Simulation summary

According to r²SCAN, tetragonal MgSc2In (P4/mmm, tetragonal) has an E_f of -0.37 eV per atom.

According to RPA@r²SCAN, rhombohedral CaScSeS (R3m, rhombohedral) has an E_f of -2.09 eV per atom.